Computed values

1. Pd₅FeMn₂ [I4/mmm, #139]: r2SCAN perceptual lightness L* 82, a* (CIELAB colour) -1, yellowness (b*) 1, chroma C* 1
2. Al₃ZnZr₁₂ [P4/mmm, #123]: r2SCAN perceptual lightness L* 80, a* (CIELAB colour) -1, yellowness (b*) 0.00, chroma C* 1
3. Cu₂La₂Ca [P4/mbm, #127]: r2SCAN perceptual lightness L* 80, a* (CIELAB colour) -1, yellowness (b*) 10, chroma C* 10
4. PdNiW [Cmcm, #63]: r2SCAN perceptual lightness L* 81, a* (CIELAB colour) 0.00, yellowness (b*) 0.00, chroma C* 0.00
5. SnTiSb [Fddd, #70]: r2SCAN perceptual lightness L* 78, a* (CIELAB colour) 0.00, yellowness (b*) 2, chroma C* 2
6. GaCrMn₂ [P4/mmm, #123]: r2SCAN perceptual lightness L* 76, a* (CIELAB colour) 1, yellowness (b*) 4, chroma C* 4
7. GaV₅B₂ [I4/mcm, #140]: r2SCAN perceptual lightness L* 77, a* (CIELAB colour) 0.00, yellowness (b*) 0.00, chroma C* 0.00
8. ZnNi₂Ca₂ [C2/c, #15]: r2SCAN perceptual lightness L* 81, a* (CIELAB colour) 0.00, yellowness (b*) 4, chroma C* 4
9. La4IrIn3 [P4/mmm]: r2SCAN perceptual lightness L* 80, a* (CIELAB colour) -2, yellowness (b*) 4, chroma C* 4
10. BeCoNpP₂ [I-4m2, #119]: r2SCAN perceptual lightness L* 75, a* (CIELAB colour) 1, yellowness (b*) 3, chroma C* 3
11. Bi₂Gd₂Cs₂S [I4/mmm, #139]: r2SCAN+rVV10 perceptual lightness L* 64, a* (CIELAB colour) -7, yellowness (b*) 2, chroma C* 7
12. Pt₂ScGe [P6₃/mmc, #194]: r2SCAN perceptual lightness L* 69, a* (CIELAB colour) 8, yellowness (b*) 2, chroma C* 9
13. Mg3Zn2Ga4 [C2/m]: r2SCAN perceptual lightness L* 89, a* (CIELAB colour) -2, yellowness (b*) -1, chroma C* 2
14. AlTb₃ [Pm-3m, #221]: r2SCAN perceptual lightness L* 83, a* (CIELAB colour) 1, yellowness (b*) 10, chroma C* 10
15. Pt₄SrBa₂Sb₃ [P-4m2, #115]: r2SCAN+rVV10 perceptual lightness L* 72, a* (CIELAB colour) 4, yellowness (b*) 6, chroma C* 7
16. Mg₂LaBa [Pmm2, #25]: r2SCAN perceptual lightness L* 80, a* (CIELAB colour) 1, yellowness (b*) 7, chroma C* 7
17. Al₂ZnPdSc₄ [R-3m, #166]: r2SCAN perceptual lightness L* 75, a* (CIELAB colour) 0.00, yellowness (b*) 5, chroma C* 5
18. Cu₂GeSiAs₄ [I-4, #82]: r2SCAN perceptual lightness L* 58, a* (CIELAB colour) 2, yellowness (b*) -7, chroma C* 8
19. Pd6BiSb [Pmma]: r2SCAN perceptual lightness L* 80, a* (CIELAB colour) 0.00, yellowness (b*) 5, chroma C* 5
20. Eu2GaO3F [P4/nmm]: r2SCAN perceptual lightness L* 47, a* (CIELAB colour) 2, yellowness (b*) 14, chroma C* 14
21. PdFe [P4/nmm, #129]: r2SCAN perceptual lightness L* 82, a* (CIELAB colour) 1, yellowness (b*) 1, chroma C* 1
22. HfAgIn2 [P4/mmm]: r2SCAN perceptual lightness L* 80, a* (CIELAB colour) -4, yellowness (b*) 3, chroma C* 4
23. CuNi₂Ti [Pmmn, #59]: r2SCAN perceptual lightness L* 80, a* (CIELAB colour) 0.00, yellowness (b*) 3, chroma C* 3
24. Ga₂Pd₄Y₃ [C2/m, #12]: r2SCAN perceptual lightness L* 78, a* (CIELAB colour) 5, yellowness (b*) 11, chroma C* 12
25. ZnGa14Sn [P4/mmm]: r2SCAN perceptual lightness L* 97, a* (CIELAB colour) 0.00, yellowness (b*) 0.00, chroma C* 0.00
26. SrCu6Al6 [Immm]: r2SCAN perceptual lightness L* 81, a* (CIELAB colour) 0.00, yellowness (b*) 0.00, chroma C* 1
27. Ba2Pt4InGa3 [P-4m2]: r2SCAN perceptual lightness L* 82, a* (CIELAB colour) -1, yellowness (b*) 16, chroma C* 16
28. Y₆Sb₂PTe₃ [C2/m, #12]: r2SCAN+rVV10 perceptual lightness L* 60, a* (CIELAB colour) -2, yellowness (b*) -5, chroma C* 5
29. LaCo3 [R-3m]: r2SCAN perceptual lightness L* 80, a* (CIELAB colour) -2, yellowness (b*) -1, chroma C* 2
30. Zn₂RhGe₂ [C2/m, #12]: r2SCAN perceptual lightness L* 82, a* (CIELAB colour) 1, yellowness (b*) 3, chroma C* 3
31. GaIrRhHf [I-4m2, #119]: r2SCAN perceptual lightness L* 74, a* (CIELAB colour) 2, yellowness (b*) 1, chroma C* 2
32. Mg8PtZn2 [C2/m]: r2SCAN perceptual lightness L* 91, a* (CIELAB colour) 0.00, yellowness (b*) 0.00, chroma C* 0.00